Simulation summary

Calculations on the band of the O-H stretch of hydrogen-bonded OH bonded to Si (the higher in wavenumber of 2 such; one mode per cell) at the reacting site before the step (O)2Hf(NEtMe)2* + H2O → (O)2Hf(NEtMe)(OH)* + HNEtMe (earlier: Hf(NEtMe)4 binds at O-H and loses NEtMe as HNEtMe, then the grafted group loses NEtMe as HNEtMe to another O-H) on amorphous SiO2 with 4.1 OH per nm² (1.5 nm² cell) with DFT-PBEsol (remark: one small patch, and a learned potential made the glass) yield a mean internuclear distance r of the bonds taking part in the stretch of 0.988 angstrom.